Simulation summary

Formula  Symmetry  System  Theory  Result
Au2MgScZn2  #164  (10-11) slab, terminated by Sc over Zn and, on the other side, terminated by Zn over Au  r²SCAN  mean surface energy 1.29 J/m²; mean tensile surface stress averaged over directions 0.8 N/m
NPV3  #63  (001) slab, terminated by V over N and, on the other side, terminated by VP over V  r²SCAN  mean surface energy 2.32 J/m²; mean tensile surface stress averaged over directions 4.2 N/m
CoGaMn2  #44  (101) slab, terminated by half a plane of Mn over Mn and Ga and, on the other side, terminated by half a plane of Mn over Co  r²SCAN  mean surface energy 1.97 J/m²; mean tensile surface stress averaged over directions 1.7 N/m
BaIn2Se4  #70  (010) slab, terminated by Se over 2 Ba and, on the other side, terminated by Se over In  r2SCAN+rVV10  mean surface energy 0.60 J/m²; filled surface states above valence top 0.52 eV; mean tensile surface stress averaged over directions 0.2 N/m
MgNiO2  P4/mmm  (210) surface, ending in MgO over NiO and, on the other side, ending in NiO over MgO  r2SCAN+U  mean surface energy 1.61 J/m²; filled surface states above valence top 0.40 eV; empty surface states below conduction bottom 0.74 eV; mean tensile surface stress averaged over directions 2.1 N/m
OTiZr3  #221  (110) slab, terminated by 2 Zr over ZrTiO and, on the other side, terminated by ZrTiO over 2 Zr  r²SCAN  mean surface energy 2.05 J/m²; mean tensile surface stress averaged over directions 1.8 N/m
Ag2CdSe2SiTe2  #5  (110) slab, terminated by half a plane of Cd over Te and, on the other side, terminated by half a plane of Cd over Se  r2SCAN+rVV10  mean surface energy 0.44 J/m²; filled surface states above valence top 0.20 eV; mean tensile surface stress averaged over directions 0.0 N/m
Ni2Pt3Zn  #123  (100) slab, terminated by Ni2Zn over 3 Pt and, on the other side, terminated by 3 Pt over Ni2Zn  r²SCAN  mean surface energy 2.10 J/m²; mean tensile surface stress averaged over directions 0.9 N/m